{"compound": "tetragonal Co2LaCaN2", "space_group": "P-4m2", "method": "DFT-r2SCAN", "mass density [g/cm³]": 5.75, "energy above the lowest-energy combination of other phases [meV per atom]": 103, "atomisation energy per atom [eV atom⁻¹]": 4.94, "total DOS at the Fermi energy [per eV per atom]": 0.51}
{"compound": "orthorhombic VSnMnO6", "space_group": "Pbcn", "method": "r2SCAN+U+rVV10", "mass density [g/cm³]": 5.61, "energy above the lowest-energy combination of other phases [meV per atom]": 55, "total DOS at the Fermi energy [per eV per atom]": 0.05}
{"compound": "monoclinic SnTa4As5", "space_group": "C2/m", "method": "r2SCAN+rVV10", "mass density [g/cm³]": 10.74, "energy above the lowest-energy combination of other phases [meV per atom]": 64, "atomisation energy per atom [eV atom⁻¹]": 5.71, "total DOS at the Fermi energy [per eV per atom]": 0.21}
{"compound": "hexagonal NiHfAs2", "space_group": "P6_3/mmc", "method": "r2SCAN+rVV10", "mass density [g/cm³]": 9.72, "energy above the lowest-energy combination of other phases [meV per atom]": 86, "atomisation energy per atom [eV atom⁻¹]": 5.11, "total DOS at the Fermi energy [per eV per atom]": 0.40}
{"compound": "Mg2Sc2O5", "space_group": "P63/mmc", "method": "DFT-r2SCAN", "mass density [g/cm³]": 3.31, "energy above the lowest-energy combination of other phases [meV per atom]": 130, "atomisation energy per atom [eV atom⁻¹]": 6.19}
{"compound": "monoclinic NbIn3S6", "space_group": "Cm", "method": "r2SCAN+rVV10", "mass density [g/cm³]": 4.70, "energy above the lowest-energy combination of other phases [meV per atom]": 15, "atomisation energy per atom [eV atom⁻¹]": 4.22}
{"compound": "MoCuAsS", "space_group": "R3m", "method": "r2SCAN+rVV10", "mass density [g/cm³]": 6.78, "atomisation energy per atom [eV atom⁻¹]": 4.47}
{"compound": "monoclinic GaLuO", "space_group": "P2_1/c", "method": "DFT-r2SCAN", "mass density [g/cm³]": 8.93, "energy above the lowest-energy combination of other phases [meV per atom]": 97, "atomisation energy per atom [eV atom⁻¹]": 5.61, "total DOS at the Fermi energy [per eV per atom]": 0.16}
{"compound": "monoclinic WNF", "space_group": "P2_1/c", "method": "DFT-r2SCAN", "mass density [g/cm³]": 9.71, "energy above the lowest-energy combination of other phases [meV per atom]": 128, "atomisation energy per atom [eV atom⁻¹]": 5.86, "total DOS at the Fermi energy [per eV per atom]": 0.27}
{"compound": "monoclinic ZnGeSiO5", "space_group": "C2/c", "method": "DFT-r2SCAN", "mass density [g/cm³]": 4.77, "energy above the lowest-energy combination of other phases [meV per atom]": 48, "atomisation energy per atom [eV atom⁻¹]": 5.22}
{"compound": "trigonal PtMgSc3P5", "space_group": "P3m1", "method": "r2SCAN+rVV10", "mass density [g/cm³]": 4.70, "energy above the lowest-energy combination of other phases [meV per atom]": 106, "atomisation energy per atom [eV atom⁻¹]": 5.08, "total DOS at the Fermi energy [per eV per atom]": 0.18}
{"compound": "rhombohedral K3CS3Cl", "space_group": "R-3c", "method": "DFT-r2SCAN", "mass density [g/cm³]": 1.96, "energy above the lowest-energy combination of other phases [meV per atom]": 74, "atomisation energy per atom [eV atom⁻¹]": 3.62}
{"compound": "rhombohedral ReB2 (rhenium diboride)", "space_group": "R-3m", "method": "DFT-r2SCAN", "mass density [g/cm³]": 12.60, "energy above the lowest-energy combination of other phases [meV per atom]": 80, "atomisation energy per atom [eV atom⁻¹]": 7.02, "total DOS at the Fermi energy [per eV per atom]": 0.19, "lab value": "ReB2 (P63/mmc): density = 12.669 g/cm³ (X-ray)"}
{"compound": "tetragonal CoBiBa2O5", "space_group": "I4/mmm", "method": "r2SCAN+U", "mass density [g/cm³]": 7.25, "energy above the lowest-energy combination of other phases [meV per atom]": 65}
{"compound": "Cs8AuTl3In5Ga3", "space_group": "R3c", "method": "r2SCAN+rVV10", "mass density [g/cm³]": 5.42, "energy above the lowest-energy combination of other phases [meV per atom]": 21, "atomisation energy per atom [eV atom⁻¹]": 2.24}
{"compound": "orthorhombic Fe5V12B2", "space_group": "Cmmm", "method": "DFT-r2SCAN", "mass density [g/cm³]": 6.60, "atomisation energy per atom [eV atom⁻¹]": 5.08, "total DOS at the Fermi energy [per eV per atom]": 0.574}
{"compound": "Li4FeRh5O11", "space_group": "P63/mmc", "method": "r2SCAN+U", "mass density [g/cm³]": 6.25, "energy above the lowest-energy combination of other phases [meV per atom]": 30}
{"compound": "trigonal AlF (aluminium monofluoride)", "space_group": "P3", "method": "DFT-r2SCAN", "mass density [g/cm³]": 2.93, "energy above the lowest-energy combination of other phases [meV per atom]": 55, "atomisation energy per atom [eV atom⁻¹]": 4.76, "total DOS at the Fermi energy [per eV per atom]": 0.12}
{"compound": "monoclinic Ag3InP2O8", "space_group": "C2/m", "method": "DFT-r2SCAN", "mass density [g/cm³]": 5.90, "energy above the lowest-energy combination of other phases [meV per atom]": 5, "atomisation energy per atom [eV atom⁻¹]": 4.56}
{"compound": "monoclinic Cu2NiGeAs3", "space_group": "Pc", "system": "nonmagnetic calculation", "method": "r2SCAN+rVV10", "mass density [g/cm³]": 7.38, "atomisation energy per atom [eV atom⁻¹]": 3.77, "total DOS at the Fermi energy [per eV per atom]": 0.379}
{"compound": "trigonal Bi2ZnTiO6 (bismuth zinc titanate)", "space_group": "P312", "method": "r2SCAN+D4", "mass density [g/cm³]": 7.56, "energy above the lowest-energy combination of other phases [meV per atom]": 164}
{"compound": "monoclinic Ga4Mg4AgK2NOF24", "space_group": "Pm", "method": "DFT-r2SCAN", "mass density [g/cm³]": 3.27, "energy above the lowest-energy combination of other phases [meV per atom]": 20, "atomisation energy per atom [eV atom⁻¹]": 4.34}
{"compound": "TiB4", "space_group": "P63/mmc", "method": "DFT-r2SCAN", "mass density [g/cm³]": 3.64, "energy above the lowest-energy combination of other phases [meV per atom]": 330, "atomisation energy per atom [eV atom⁻¹]": 6.23}
{"compound": "triclinic V2OS3", "space_group": "P-1", "method": "r2SCAN+rVV10", "mass density [g/cm³]": 3.63, "energy above the lowest-energy combination of other phases [meV per atom]": 81, "atomisation energy per atom [eV atom⁻¹]": 5.05, "total DOS at the Fermi energy [per eV per atom]": 0.12}
{"compound": "MnCo2Ir", "space_group": "Fm-3m", "method": "DFT-r2SCAN", "mass density [g/cm³]": 11.93, "energy above the lowest-energy combination of other phases [meV per atom]": 83, "atomisation energy per atom [eV atom⁻¹]": 5.10, "total DOS at the Fermi energy [per eV per atom]": 0.43}
{"compound": "orthorhombic Ni8Mn7TaAs8", "space_group": "Pmm2", "method": "DFT-r2SCAN", "mass density [g/cm³]": 7.56, "energy above the lowest-energy combination of other phases [meV per atom]": 9, "atomisation energy per atom [eV atom⁻¹]": 4.20, "total DOS at the Fermi energy [per eV per atom]": 0.23}
{"compound": "cubic ordered InAs0.875P0.125", "space_group": "F-43m", "method": "r2SCAN+rVV10", "mass density [g/cm³]": 5.51, "energy above the lowest-energy combination of other phases [meV per atom]": 2, "atomisation energy per atom [eV atom⁻¹]": 3.24}
{"compound": "tetragonal BeOsKH7", "space_group": "P4_122", "method": "DFT-r2SCAN", "mass density [g/cm³]": 3.69, "energy above the lowest-energy combination of other phases [meV per atom]": -67, "atomisation energy per atom [eV atom⁻¹]": 3.16}
{"compound": "tetragonal CuY2O4", "space_group": "I4/mmm", "method": "DFT-r2SCAN", "mass density [g/cm³]": 5.90, "atomisation energy per atom [eV atom⁻¹]": 6.31}
{"compound": "trigonal VCrCoCaSe6", "space_group": "P312", "method": "DFT-r2SCAN", "mass density [g/cm³]": 5.07, "energy above the lowest-energy combination of other phases [meV per atom]": 188, "atomisation energy per atom [eV atom⁻¹]": 3.86, "total DOS at the Fermi energy [per eV per atom]": 0.39}
{"compound": "cubic PbHgPd2", "space_group": "Fm-3m", "method": "DFT-r2SCAN", "mass density [g/cm³]": 13.70, "energy above the lowest-energy combination of other phases [meV per atom]": 56, "atomisation energy per atom [eV atom⁻¹]": 3.07, "total DOS at the Fermi energy [per eV per atom]": 0.31}
{"compound": "In2S3", "space_group": "P61", "method": "r2SCAN+rVV10", "mass density [g/cm³]": 4.21, "atomisation energy per atom [eV atom⁻¹]": 3.64, "lab value": "In2S3 (I41/amd): cohesive energy = 3.45 eV per atom (heats of formation); In2S3 (β, I41/amd): density = 4.61 g/cm³"}